Calculated properties

cubic Ca4Cd3Ag (#229) | MS-B86bl (remark: doubtful: it includes the strain energy of another functional's geometry) | alloy formation enthalpy from the Pm-3m parent compounds CaAg and CaCd: 10.01 meV/atom